First-principles data

NiZnGe2O6(010) surface (space group C2/c) / r2SCAN / surface energy σ: 0.88 J m-2